{"formula": "C₂₀H₁₆Br₄FeS₈Se₈", "sg": "P-1, No. 2", "case": "under uniaxial strain of +1% in the [010] direction, other dimensions fixed", "xc": "HSE06+D3(BJ)", "maximum local spin moment [μ_B]": 4.027}
{"formula": "ScHfMn₄", "sg": "P4/mmm, No. 123", "xc": "GGA-PBEsol", "DOS within ~0.2 eV of E_F [states/eV per atom]": 1.273}
{"formula": "CdHgS₂", "sg": "R3m, No. 160", "case": "(10-10) biaxial strain, ε = -0.75%", "xc": "GGA-PBEsol", "V/N [Å^3/atom]": 24.9}
{"formula": "Li2HgSnS2Te2", "sg": "C2", "xc": "PBEsol+D3", "calculated bandgap energy [eV]": 1.06}
{"formula": "NiAg₂Sn₃", "sg": "P3m1, No. 156", "xc": "SCAN", "DOS within ~0.2 eV of E_F [states/eV per atom]": 0.520}
{"formula": "MgCd₂Sc₆Pb₃", "sg": "C2/m, No. 12", "xc": "r²SCAN", "density [g/cm3]": 6.921, "average nearest-neighbor distance ⟨d_NN⟩ [angstrom]": 3.117, "cell parameter a [angstrom]": 10.75, "lattice parameter b [angstrom]": 6.542, "c lattice constant [angstrom]": 7.807, "β (conventional cell) [degrees]": 94.59}
{"formula": "LaCo₂B₂", "sg": "I4/mmm, No. 139", "case": "+3% [001] uniaxial strain", "xc": "PET-MAD-S 1.6 (machine-learned potential)", "V/N [Å^3/atom]": 13.3}
{"formula": "ScHfNO₂", "sg": "I2₁2₁2₁, No. 24", "xc": "HSE", "distance from Hf to its farthest first-shell neighbor [angstrom]": 2.193}
{"formula": "Ta₅Cr₄", "sg": "I4/mmm, No. 139", "case": "(110) biaxial strain, ε = -3%", "xc": "GGA-PBEsol", "calculated bandgap energy [eV]": 0.00}
{"formula": "ZnCdAs₈", "sg": "P-1, No. 2", "xc": "GGA-PBEsol", "DOS within ~0.2 eV of E_F [states/eV per atom]": 0.102}
{"formula": "Ba₃Ge₄", "sg": "Immm, No. 71", "xc": "SCAN+rVV10", "DOS within ~0.2 eV of E_F [states/eV per atom]": 0.511}
{"formula": "Ti₂Ta₂SSe₇", "sg": "P3m1, No. 156", "case": "same cell size and shape as Hf₂Ta₂SSe₇", "xc": "HSE06+D3(BJ)", "calculated bandgap energy [eV]": 0.00}
{"formula": "BaSb", "sg": "Fm-3m, No. 225", "xc": "SCAN+rVV10", "V/N [Å^3/atom]": 43.5}
{"formula": "Cs₂SrSnGeSe₄", "sg": "Cm, No. 8", "xc": "ωB97X", "calculated bandgap energy [eV]": 5.31}
{"formula": "Pb₂FeWO₆", "sg": "Fm-3m, No. 225", "xc": "r²SCAN", "DOS within ~0.2 eV of E_F [states/eV per atom]": 0.212, "spin polarization around the Fermi energy [%]": -100, "maximum local spin moment [μ_B]": 3.857}
{"formula": "IrMn₈", "sg": "I4/mmm, No. 139", "xc": "SevenNet-l3i5 (machine-learned potential)", "remark": "not the ground state", "lowest optical phonon frequency at Γ (imaginary shown as negative) [1/cm]": 126.6}